## zinc-blende GeSi, $\mathrm{Pt_{i}}$
HSE06 results
remark: this charge state isn't settled
closest platinum–silicon distance, charge state +2: 2.37 Å
closest platinum–silicon distance, charge state 0: 2.38 Å